- Ta3Mn (space group P4/mmm), (110) surface, 4.4 Å film: HSE06 hybrid DFT computed band gap 0.00 eV